{"compound": "rock-salt CdTe", "space_group": "Fm-3m", "method": "DFT-PBEsol", "calculated density [g/cm3]": 7.389, "⟨dNN⟩ [angstrom]": 2.999, "unit-cell edge length a [angstrom]": 5.998, "⟨dNN⟩ (Cd site, 6-fold coordination) [angstrom]": 2.999, "experimental value": "CdTe (cubic, F-43m): density 5.86 g/cm³"}
{"compound": "ordered Sc0.5Al0.5N", "space_group": "R-3m, no. 166", "system": "+3% uniaxial strain along [11-20]", "method": "DFT-HSE06", "theoretical minimum direct band gap [eV]": 3.853}
{"compound": "Ga5Al3Se8", "space_group": "P3m1", "system": "-1% biaxial strain in the (0001) plane", "method": "r2SCAN+D3(BJ)", "average volume per atom [Å^3/atom]": 24.3}
{"compound": "CoSnH3", "space_group": "Cmcm, no. 63", "system": "+1.5% uniaxial strain along [001]", "method": "PBE+D3(BJ)", "unit-cell edge length a [angstrom]": 3.222, "b [angstrom]": 13.18, "unit-cell parameter c [angstrom]": 4.755, "calculated density [g/cm3]": 5.944, "⟨dNN⟩ [angstrom]": 1.482, "shortest H–neighbor distance in the first coordination shell [angstrom]": 0.919}
{"compound": "In2GeSiO7", "space_group": "Cm", "method": "DFT-r2SCAN", "remark": "doubtful", "hole effective mass (harmonic mean over directions) [m0]": 1.866}
{"compound": "Li2RhGa", "space_group": "F-43m, no. 216", "method": "DFT (LDA)", "remark": "without LO-TO splitting", "ω_max(Γ) [cm-1]": 452}
{"compound": "Pd3Cu3Sn2", "space_group": "R-3m, no. 166", "system": "at 8 GPa", "method": "DFT-r2SCAN", "unit-cell edge length a [angstrom]": 4.306, "unit-cell parameter c [angstrom]": 21.48, "calculated density [g/cm3]": 10.80, "⟨dNN⟩ [angstrom]": 2.606, "shortest Pd–neighbor distance in the first coordination shell [angstrom]": 2.617, "maximum first-shell Pd–neighbour separation r_max [angstrom]": 3.055}
{"compound": "BaMg14Ga", "space_group": "Amm2, no. 38", "method": "DFT-r2SCAN", "density of states within about 0.4 eV of the Fermi energy [states/eV per atom]": 0.451}